Computed values

## Y<sub>3</sub>GeC (space group Cmcm)
r2SCAN results
Bader volume averaged over Y sites: 17.6 Å³
Bader volume averaged over Ge sites: 36.4 Å³
Bader volume averaged over C sites: 21.1 Å³

## PdGa3 (space group Cmcm)
r2SCAN results
Bader volume averaged over Pd sites: 19.1 Å³
Bader volume averaged over Ga sites: 15.8 Å³

## V5CrFe2 (space group I4/mmm)
r2SCAN results
Bader volume averaged over V sites: 11.6 Å³
Bader volume averaged over Cr sites: 14.1 Å³
Bader volume averaged over Fe sites: 14.9 Å³

## La<sub>3</sub>Rh<sub>4</sub>Zn<sub>4</sub> (space group Immm)
r2SCAN results
Bader volume averaged over La sites: 20.9 Å³
Bader volume averaged over Rh sites: 22.7 Å³
Bader volume averaged over Zn sites: 15.2 Å³

## NiBSe<sub>3</sub> (space group C2/m)
r2SCAN+rVV10 results
Bader volume averaged over Ni sites: 10.2 Å³
Bader volume averaged over B sites: 6.6 Å³
Bader volume averaged over Se sites: 24.4 Å³

## Ca<sub>3</sub>S<sub>2</sub>Cl<sub>2</sub> (space group C2/m)
r2SCAN+rVV10 results
Bader volume averaged over Ca sites: 13.3 Å³
Bader volume averaged over S sites: 36.2 Å³
Bader volume averaged over Cl sites: 33.5 Å³

## Li<sub>2</sub>PdGa (space group F-43m)
r2SCAN results
Bader volume averaged over Li sites: 3.4 Å³
Bader volume averaged over Pd sites: 27.5 Å³
Bader volume averaged over Ga sites: 20.9 Å³

## Y<sub>2</sub>GeS<sub>5</sub> (space group P2<sub>1</sub>/c)
r2SCAN results
Bader volume averaged over Y sites: 14.8 Å³
Bader volume averaged over Ge sites: 12.3 Å³
Bader volume averaged over S sites: 26.0 Å³